| Compound | Symmetry | Functional | Result |
|---|---|---|---|
| TaCo₂Rh | #123 | r2SCAN+SOC | mL(Ta) with spins along the c direction -0.015 μB; mL(Rh) with spins along the c direction -0.008 μB; μ_orb of Ta (spins ∥ a) -0.013 μB |
| Mn2RhPd9 | P4/mmm | r2SCAN+SOC | mL(Mn) with spins along the c direction 0.013 μB; mL(Rh) with spins along the c direction 0.115 μB; μ_orb of Mn (spins ∥ a) 0.014 μB; μ_orb of Rh (spins ∥ a) 0.141 μB |
| BiRuO₄ | #15 | r2SCAN+SOC | orbital contribution to the Ru magnetic moment with spins oriented along [1 0 0.87] -0.013 μB; orbital contribution to the Ru magnetic moment with spins oriented along [−0.07 0 1] -0.017 μB |
| AlCr3VTe8 | R3m | r2SCAN+SOC | mL(Al) with spins along the c direction 0.002 μB; mL(Cr) with spins along the c direction 0.018 μB; μ_orb of Al (spins ∥ a) 0.000 μB; μ_orb of Cr (spins ∥ a) 0.016 μB |
| VFe₅Pt₆ | #65 | r2SCAN+SOC | mL(V) with spins along the c direction -0.002 μB; μ_orb of V (spins ∥ a) -0.006 μB |
| MnPdTe₃ | #6 | r2SCAN+SOC | orbital contribution to the Mn magnetic moment with spins oriented along [1 0 0.65] 0.040 μB; orbital contribution to the Pd magnetic moment with spins oriented along [1 0 0.65] 0.003 μB; m_orb(Mn) for M ∥ b 0.046 μB; m_orb(Pd) for M ∥ b 0.020 μB |
| Mg2Al3VS8 | R-3m | r2SCAN+SOC | orbital contribution to the V magnetic moment with spins oriented along [−0.06 −0.11 1] -0.034 μB |
| Sc2HfVO6 | R3 | r2SCAN+SOC | orbital contribution to the V magnetic moment with spins oriented along [0.84 0.70 1] -0.031 μB; orbital contribution to the V magnetic moment with spins oriented along [−0.26 1 −0.02] -0.028 μB |
| VPd₉Sn₂ | #123 | r2SCAN+SOC | mL(V) with spins along the c direction 0.000 μB; μ_orb of V (spins ∥ a) 0.010 μB |
| Y₂Co₂In | #71 | r2SCAN+SOC | mL(Y) with spins along the c direction -0.012 μB; μ_orb of Y (spins ∥ a) -0.009 μB |
| MnPt6Ag | P4/mmm | r2SCAN+SOC | mL(Mn) with spins along the c direction 0.030 μB; μ_orb of Mn (spins ∥ a) 0.031 μB |
| MoCrGaC | #187 | r2SCAN+SOC | mL(Cr) with spins along the c direction -0.002 μB; μ_orb of Cr (spins ∥ a) 0.003 μB |
| Nb₂Co₂Ir | #127 | r2SCAN+SOC | mL(Co) with spins along the c direction 0.043 μB |
| NbMoCo₆ | #25 | r2SCAN+SOC | μ_orb of Mo (spins ∥ a) 0.002 μB; m_orb(Mo) for M ∥ b 0.001 μB |
| TiVAs₂ | #164 | r2SCAN+SOC | orbital contribution to the V magnetic moment with spins oriented along [−0.06 −0.11 1] -0.032 μB |
| CrMn | #74 | r2SCAN+SOC | mL(Cr) with spins along the c direction -0.017 μB; mL(Mn) with spins along the c direction 0.008 μB; m_orb(Cr) for M ∥ b -0.013 μB; m_orb(Mn) for M ∥ b 0.005 μB |
| KMnAcCl₆ | #163 | r2SCAN+SOC | mL(Mn) with spins along the c direction 0.004 μB; orbital magnetic moment of manganese with spins along [1 1̄ 0] 0.004 μB |
| NiPd₂Pt₂ | #139 | r2SCAN+SOC | mL(Ni) with spins along the c direction 0.027 μB; mL(Pd) with spins along the c direction 0.025 μB; mL(Pt) with spins along the c direction 0.087 μB; orbital magnetic moment of nickel with spins along [110] -0.009 μB; orbital magnetic moment of palladium with spins along [110] 0.014 μB; orbital magnetic moment of platinum with spins along [110] 0.123 μB |
| ScZrFeNi | #99 | r2SCAN+SOC | μ_orb of Fe (spins ∥ a) 0.030 μB |
| FeRh₄AgGa₂ | #123 | r2SCAN+SOC | mL(Fe) with spins along the c direction 0.059 μB; mL(Rh) with spins along the c direction 0.020 μB; μ_orb of Fe (spins ∥ a) 0.053 μB; μ_orb of Rh (spins ∥ a) 0.026 μB |
| TiVMn₂ | #123 | r2SCAN+SOC | mL(Ti) with spins along the c direction -0.014 μB; mL(Mn) with spins along the c direction 0.012 μB; μ_orb of Mn (spins ∥ a) 0.012 μB |
| TaCoAl | #63 | r2SCAN+SOC | m_orb(Ta) for M ∥ b 0.017 μB; mL(Ta) with spins along the c direction 0.009 μB |
| RhPd₇Pt₄ | #164 | r2SCAN+SOC | mL(Rh) with spins along the c direction 0.083 μB; μ_orb of Rh (spins ∥ a) 0.092 μB |
| V₄MnAl | #12 | r2SCAN+SOC | orbital contribution to the Mn magnetic moment with spins oriented along [0.21 0 1] 0.011 μB; m_orb(Mn) for M ∥ b 0.013 μB |